Formula  Space group  Theory  Bulk modulus [GPa]
Cr$_{4}$Al  No. 87  DFT-r2SCAN  114
Mn$_{2}$FeZnN  No. 123  DFT-r2SCAN  144
Y2ReAl3  R-3m  r2SCAN+rVV10  113
RbIn$_{3}$S$_{5}$  No. 10  r2SCAN+rVV10  43
LiSn$_{2}$Se$_{3}$  No. 71  r2SCAN+rVV10  52
CaNb$_{2}$Ir$_{2}$  No. 139  r2SCAN+rVV10  162
calcium hexafluorosilicate  No. 148  DFT-r2SCAN  12
CaY3Ti4O12  Pm  DFT-r2SCAN  192